crystal	symmetry	system	functional	energy relative to the unstrained structure [meV atom⁻¹]	average in-plane stress (tensile positive) [GPa]
Cd5HgS3Se3	Cm, #8	(001) plane strained biaxially by +2%	Stillinger-Weber (force field)	6.977	2.070